Computed values

- Y-Sc-Al compound Y3ScAl8 (R3m, No. 160): r2SCAN ε″ (interband, 0.5 eV) 50, ε″ (interband, 0.75 eV) 29, ε″ (interband, 1 eV) 24, ε″ (interband, 1.25 eV) 27, ε″ (interband, 1.5 eV) 30, ε″ (interband, 2 eV) 37
- Sc4MgAu5 (P4/mmm): r2SCAN ε″ (interband, 3 eV) 7.5, ε″ (interband, 5 eV) 7.7
- ordered Mg2.5Zn0.5RhIn (P4/mbm, No. 127): r2SCAN ε″ (interband, 3 eV) 11, ε″ (interband, 5 eV) 3.7
- aluminum silicide Al5Si (Cmmm, No. 65): r2SCAN ε″ (interband, 0.5 eV) 193, ε″ (interband, 0.75 eV) 119, ε″ (interband, 1 eV) 57, ε″ (interband, 1.25 eV) 36, ε″ (interband, 1.5 eV) 29, ε″ (interband, 2 eV) 38
- Ca4Zn2In (R-3m): r2SCAN ε″ (interband, 3 eV) 5.7, ε″ (interband, 5 eV) 4.1
- Pt-Cu-Zn compound PtCu2Zn5 (I4/mmm, No. 139): r2SCAN ε″ (interband, 0.5 eV) 132, ε″ (interband, 0.75 eV) 50, ε″ (interband, 1 eV) 21, ε″ (interband, 1.25 eV) 14, ε″ (interband, 1.5 eV) 9.7, ε″ (interband, 2 eV) 9.3
- Yb-Cu-In compound Yb2Cu2In (P4/mbm, No. 127): r2SCAN ε″ (interband, 0.5 eV) 84, ε″ (interband, 0.75 eV) 85, ε″ (interband, 1 eV) 39, ε″ (interband, 1.25 eV) 27, ε″ (interband, 1.5 eV) 18, ε″ (interband, 2 eV) 14
- ordered RuTe1.5Se0.5 (Pm, No. 6): r²SCAN+rVV10 ε″ (interband, 0.5 eV) 5.2, ε″ (interband, 0.75 eV) 8.6, ε″ (interband, 1 eV) 18, ε″ (interband, 1.25 eV) 26, ε″ (interband, 1.5 eV) 26, ε″ (interband, 2 eV) 18
- Y-Rh-Cu-Zn compound Y4RhCu2Zn (R-3m, No. 166): r2SCAN ε″ (interband, 3 eV) 9.3, ε″ (interband, 5 eV) 8.9
- Mg2AgGa (P4/mmm): r2SCAN ε″ (interband, 0.5 eV) 74, ε″ (interband, 0.75 eV) 32, ε″ (interband, 1 eV) 30, ε″ (interband, 1.25 eV) 51, ε″ (interband, 1.5 eV) 27, ε″ (interband, 2 eV) 8.8
- La2Pd3GeSi4 (P-4m2, No. 115): r2SCAN ε″ (interband, 0.5 eV) 66, ε″ (interband, 0.75 eV) 42, ε″ (interband, 1 eV) 27, ε″ (interband, 1.25 eV) 25, ε″ (interband, 1.5 eV) 22, ε″ (interband, 2 eV) 18
- Hf2Cu2Ga (P4/mbm): r2SCAN ε″ (interband, 3 eV) 11, ε″ (interband, 5 eV) 10
- Sr-Zr-Rh compound SrZrRh (P4/nmm, No. 129): r2SCAN ε″ (interband, 3 eV) 11, ε″ (interband, 5 eV) 7.2
- La2Ni3Ir (R-3m): r2SCAN ε″ (interband, 3 eV) 22, ε″ (interband, 5 eV) 8.9
- Hf3Ru3Ge2Si (P-62m, No. 189): r2SCAN ε″ (interband, 3 eV) 20, ε″ (interband, 5 eV) 10
- V-Ni-Al compound VNi9Al2 (P4/mmm, No. 123): r2SCAN ε″ (interband, 3 eV) 13, ε″ (interband, 5 eV) 5.9
- lanthanum iridium telluride La2IrTe (R3m, No. 160): r²SCAN+rVV10 ε″ (interband, 0.5 eV) 7.5, ε″ (interband, 0.75 eV) 19, ε″ (interband, 1 eV) 7.8, ε″ (interband, 1.25 eV) 5.6, ε″ (interband, 1.5 eV) 3.8, ε″ (interband, 2 eV) 11
- Ca-Au-Al compound Ca2AuAl (P2_1/m, No. 11): r2SCAN ε″ (interband, 0.5 eV) 96, ε″ (interband, 0.75 eV) 44, ε″ (interband, 1 eV) 24, ε″ (interband, 1.25 eV) 16, ε″ (interband, 1.5 eV) 14, ε″ (interband, 2 eV) 8.0
- platinum monosilicide (PtSi) (R-3m, No. 166): r2SCAN ε″ (interband, 0.5 eV) 18, ε″ (interband, 0.75 eV) 23, ε″ (interband, 1 eV) 20, ε″ (interband, 1.25 eV) 18, ε″ (interband, 1.5 eV) 17, ε″ (interband, 2 eV) 14
- calcium antimonide Ca3Sb4 (Cmcm, No. 63): r²SCAN+rVV10 ε″ (interband, 0.5 eV) 35, ε″ (interband, 0.75 eV) 13, ε″ (interband, 1 eV) 13, ε″ (interband, 1.25 eV) 22, ε″ (interband, 1.5 eV) 23, ε″ (interband, 2 eV) 22
- Sr-Rh-Pd-Bi compound SrRhPdBi2 (P2_1/m, No. 11): r²SCAN+rVV10 ε″ (interband, 0.5 eV) 50, ε″ (interband, 0.75 eV) 30, ε″ (interband, 1 eV) 31, ε″ (interband, 1.25 eV) 25, ε″ (interband, 1.5 eV) 17, ε″ (interband, 2 eV) 11
- Ni3Sn4 (R-3m): r2SCAN ε″ (interband, 3 eV) 17, ε″ (interband, 5 eV) 8.1
- La5Ge3C (P63/mcm): r2SCAN ε″ (interband, 3 eV) 12, ε″ (interband, 5 eV) 11
- barium zinc germanide BaZn3Ge2 (C2/m, No. 12): r2SCAN ε″ (interband, 0.5 eV) 43, ε″ (interband, 0.75 eV) 40, ε″ (interband, 1 eV) 30, ε″ (interband, 1.25 eV) 25, ε″ (interband, 1.5 eV) 23, ε″ (interband, 2 eV) 25
- ordered YIn0.75Ga0.25 (P4/mmm, No. 123): r2SCAN ε″ (interband, 0.5 eV) 19, ε″ (interband, 0.75 eV) 33, ε″ (interband, 1 eV) 31, ε″ (interband, 1.25 eV) 42, ε″ (interband, 1.5 eV) 33, ε″ (interband, 2 eV) 26
- Ba-Mg-Au compound BaMgAu2 (Pnma, No. 62): r2SCAN ε″ (interband, 0.5 eV) 64, ε″ (interband, 0.75 eV) 44, ε″ (interband, 1 eV) 31, ε″ (interband, 1.25 eV) 25, ε″ (interband, 1.5 eV) 21, ε″ (interband, 2 eV) 11
- Y-Pd-Pt-Al compound Y2Pd3PtAl2 (P3m1, No. 156): r2SCAN ε″ (interband, 0.5 eV) 104, ε″ (interband, 0.75 eV) 45, ε″ (interband, 1 eV) 24, ε″ (interband, 1.25 eV) 16, ε″ (interband, 1.5 eV) 14, ε″ (interband, 2 eV) 7.9
- CoRh4Ga5 (P4/mmm): r2SCAN ε″ (interband, 0.5 eV) 35, ε″ (interband, 0.75 eV) 33, ε″ (interband, 1 eV) 27, ε″ (interband, 1.25 eV) 23, ε″ (interband, 1.5 eV) 21, ε″ (interband, 2 eV) 15
- Ta4NiB (P4/mcc): r2SCAN ε″ (interband, 0.5 eV) 87, ε″ (interband, 0.75 eV) 62, ε″ (interband, 1 eV) 57, ε″ (interband, 1.25 eV) 44, ε″ (interband, 1.5 eV) 33, ε″ (interband, 2 eV) 22
- vanadium nickel germanide VNi15Ge4 (P4/mmm, No. 123): r2SCAN ε″ (interband, 0.5 eV) 36, ε″ (interband, 0.75 eV) 53, ε″ (interband, 1 eV) 67, ε″ (interband, 1.25 eV) 70, ε″ (interband, 1.5 eV) 58, ε″ (interband, 2 eV) 29
- Sr-Cu-Ga-Sn compound Sr2CuGa3Sn4 (P-4m2, No. 115): r2SCAN ε″ (interband, 0.5 eV) 39, ε″ (interband, 0.75 eV) 23, ε″ (interband, 1 eV) 20, ε″ (interband, 1.25 eV) 15, ε″ (interband, 1.5 eV) 20, ε″ (interband, 2 eV) 29
- hafnium zirconium niobium nitride HfZr2NbN4 (P2/m, No. 10): r2SCAN ε″ (interband, 3 eV) 2.0, ε″ (interband, 5 eV) 3.5